| crystal | system | theory | remark | transition-state destabilization relative to the clean surface, both energies referenced to the gas (positive = less stable) [eV] |
|---|---|---|---|---|
| reaction Ti(CH3)Cl3* → TiCl3* + CH3* on Al-terminated γ-TiAl(110) precovered with 6.6 C2H5 per nm² | 1.37 nm² cell | optB88-vdW//rev-vdW-DF2 | the same calculation in rev-vdW-DF2 missed its lab check on clean surfaces' barriers; the barrier may be far too high, as the path may not begin at the reactant's lowest pose; the surface itself rearranges; the layer rearranges into a higher form than its reference, and a lower one may exist; may include a further rebuilding of the surface; it binds differently on the clean surface | 4.25 |
| SiH3N(CH3)2* → SiH2N(CH3)2* + H* over Si-terminated NiSi2(111) in the presence of 3.5 N(CH3)2 per nm² | 1.15 nm² cell | RPBE//rev-vdW-DF2 | it binds differently on the clean surface | 1.33 |
| H transfer from adsorbed HCOOH to the surface, leaving adsorbed COOH, on Ru(0001) already bearing 1.9 MeCp ligands per square nanometer | 1.59 nm² cell | RPBE//rev-vdW-DF2 | the clean surface's cell may differ in width | 0.14 |
| the reaction Ni(iPr-amd)2* → Ni(iPr-amd)* + iPr-amd* on Ni/Si-terminated NiSi(111) precovered with 0.6 iPr-amd per nm² | 1.54 nm² cell, iPr-amd: N,N'-diisopropylacetamidinate | r2SCAN+rVV10//rev-vdW-DF2 | the same calculation in rev-vdW-DF2 missed its lab check on clean surfaces' barriers; the surface itself rearranges; the layer rearranges into a higher form than its reference, and a lower one may exist; the clean surface was searched harder than the layer; DFT didn't follow the whole path; it binds differently on the clean surface; the clean surface's value is doubtful | 1.57 |
| splitting of surface-bound SiH3CH3 into adsorbed SiH2CH3 and one hydrogen adatom on the silicon-terminated (112) face of tetragonal WSi2 precovered with 16.9 fluorine atoms per square nanometer | 1.24 nm² cell | optB88-vdW//rev-vdW-DF2 | the same calculation in rev-vdW-DF2 missed its lab check on clean surfaces' barriers; the layer has a lower arrangement that the search missed; the surface itself rearranges; counts from the reactant's rearranged layer; the top may be too high, as its layer is in a higher form than the reactant's; may include a further rebuilding of the surface; it binds differently on the clean surface | 1.38 |
| reaction Rh(CH2CHCHCH2)(Cp)* + O* → Rh(CH2CHCCH2)(Cp)* + OH* on Rh(111) precovered with 10.2 O per nm² | 1.57 nm² cell | RPBE//rev-vdW-DF2 | the barrier may be too high, as the path starts above the reactants' lowest state; the clean surface was searched harder than the layer; the clean surface's cell may differ in width; it binds differently on the clean surface | 1.75 |
| step Co(CH2CHCH2)(CO)3* + H* → Co(CO)3* + CH3CHCH2* on Si-terminated CoSi2(111) at a pre-existing H coverage of 8.1 per nm² | 1.49 nm² cell | RPBE//rev-vdW-DF2 | the layer has a lower arrangement that the search missed; the barrier may be far too high, as the path may not begin at the reactant's lowest pose; the clean surface's value is doubtful; only an estimate, as no saddle converged; it binds differently on the clean surface; the clean surface's cell may differ in width | 0.72 |
| the reaction MoCl5* + Al* → MoCl4* + AlCl* on Mo(110) precovered with 14.3 Al per nm² | 1.12 nm² cell | r2SCAN+rVV10//rev-vdW-DF2 | the same calculation in rev-vdW-DF2 missed its lab check on clean surfaces' barriers; a lower path, on which other bonds change too, may exist; the clean surface's value is doubtful | 3.04 |
| reaction Ru(CO)4* → Ru(CO)3* + CO* on Ru/Si-terminated CsCl-type RuSi(110) precovered with 10.3 H per nm² | 0.97 nm² cell | rev-vdW-DF2 | this method missed its lab check on clean surfaces' barriers; the layer rearranges into a higher form than its reference, and a lower one may exist; only an estimate, as no saddle converged; the clean surface's value is doubtful | 0.24 |
| reaction Ir(cod)(Cp)* → Ir(Cp)* + cod* on Ir(211) precovered with 7.7 O per nm² | 1.82 nm² cell, cod: 1,5-cyclooctadiene | rev-vdW-DF2 | this method missed its lab check on clean surfaces' barriers; the clean surface was searched harder than the layer; it binds differently on the clean surface; the clean surface's value is doubtful | -1.06 |
| the reaction AlH(CH3)2* → Al(CH3)2* + H* on Al/Sc-terminated Al3Sc(111) precovered with 5.2 I per nm² | 1.16 nm² cell | RPBE//rev-vdW-DF2 | it binds differently on the clean surface | 0.82 |
| surface step RuF5* + Al* → RuF4* + AlF* on the Al-terminated RuAl(100) surface carrying 14.9 preadsorbed Al per nm² | 1.07 nm² cell | optB88-vdW//rev-vdW-DF2 | the same calculation in rev-vdW-DF2 missed its lab check on clean surfaces' barriers; the surface itself rearranges; the layer is metastable; the clean surface's value is doubtful; the barrier may be too low, as DFT didn't follow the whole path; further bonds break past the saddle | 0.83 |
| reaction Cu(Me-amd)* → Cu(CH3NC(CH3)NCH2)* + H* on Al-terminated θ-CuAl2(001) precovered with 2.2 Me-amd per nm² | 1.83 nm² cell, Me-amd: N,N'-dimethylacetamidinate | r2SCAN+rVV10//rev-vdW-DF2 | the same calculation in rev-vdW-DF2 missed its lab check on clean surfaces' barriers; the layer has a lower arrangement that the search missed; the surface itself rearranges; the layer rearranges into a higher form than its reference, and a lower one may exist; the clean surface was searched harder than the layer; the clean surface's cell may differ in width | 1.54 |
| AlH(CH3)2* → AlH(CH3)* + CH3* on Cl-precovered, Al-terminated Al3Ti(110) (10.0 Cl/nm²) | 1.4 nm² cell | optB88-vdW//rev-vdW-DF2 | the same calculation in rev-vdW-DF2 missed its lab check on clean surfaces' barriers; the layer has a lower arrangement that the search missed; the surface itself rearranges; may include a further rebuilding of the surface; only an estimate, as no saddle converged; it binds differently on the clean surface; the clean surface's value is doubtful | 0.92 |
| reaction AlH3(N(CH3)3)* → AlH3* + N(CH3)3* on Al/Ni-terminated NiAl(110) precovered with 3.0 (EtCp) per nm² | 1.64 nm² cell | optB88-vdW//rev-vdW-DF2 | the same calculation in rev-vdW-DF2 missed its lab check on clean surfaces' barriers; the layer rearranges into a higher form than its reference, and a lower one may exist; only an estimate, as no saddle converged; the clean surface's cell may differ in width; the clean surface's value is doubtful | 0.59 |
| the reaction SiH2Cl2* → SiHCl2* + H* on Si-terminated NbSi2(10-12) precovered with 13.7 Si per nm² | 1.53 nm² cell | rev-vdW-DF2 | this method missed its lab check on clean surfaces' barriers; the layer has a lower arrangement that the search missed; the surface itself rearranges; it binds differently on the clean surface | 1.06 |
| reaction SiH3CH3* → CH3* + SiH3* on Co/Si-terminated CoSi(100) precovered with 1.9 (EtCp) per nm² | 1.56 nm² cell | rev-vdW-DF2 | this method missed its lab check on clean surfaces' barriers; the clean surface was searched harder than the layer; the clean surface's cell may differ in width; the clean surface's value is doubtful | 0.11 |
| reaction Ti(N(CH3)2)3(Cp)* → Ti(CH3NCH2)(N(CH3)2)2(Cp)* + H* on Si-terminated C54-TiSi2(111) precovered with 17.6 Ti per nm² | 1.82 nm² cell | rev-vdW-DF2 | this method missed its lab check on clean surfaces' barriers; the program warned about an electronic state; it binds differently on the clean surface | -3.17 |
| reaction SiH2Cl2* → SiHCl2* + H* on Si-terminated PtSi(011) (axes b < a < c) precovered with 3.8 CH2CHCH2 per nm² | 1.58 nm² cell | r2SCAN+rVV10//rev-vdW-DF2 | the same calculation in rev-vdW-DF2 missed its lab check on clean surfaces' barriers; it binds differently on the clean surface | 0.49 |
| the reaction AlH(CH3)2* → Al(CH3)2* + H* on Al/Ir-terminated IrAl(110) precovered with 7.8 Cl per nm² | 1.02 nm² cell | optB88-vdW//rev-vdW-DF2 | the same calculation in rev-vdW-DF2 missed its lab check on clean surfaces' barriers; the saddle has no imaginary mode on a rigid slab; the layer rearranges into a higher form than its reference, and a lower one may exist; the clean surface was searched harder than the layer; the saddle is mainly another motion than the bond's breaking; it binds differently on the clean surface; the clean surface's value is doubtful | 0.83 |